Calculations on antimony sulfobromide (SbSBr) (Pnma) with r2SCAN+rVV10 yield a bulk elastic modulus of 24 GPa.
With r2SCAN meta-GGA, we obtain for Y2Pt2O7 (Fd-3m) a bulk elastic modulus of 212 GPa.
With r2SCAN meta-GGA, we obtain for monoclinic Cr5Te8 (C2/m) a bulk elastic modulus of 43 GPa.
With r2SCAN meta-GGA, we obtain for Mn2Pd3 (I4/mmm) a largest atomic magnetic moment of 4.08 Bohr magnetons, a Js of 0.00 T, an absolute DOS spin polarization at EF of 0.00 % and an E(lowest non-FM order) − E(FM) of -151 meV per magnetic atom. In the lab, Mn0.80Pd1.20 (alloy, CuAuI type, P4/mmm) shows an ordered moment of 4.2 μB (for Mn, 298 K, neutron diffraction).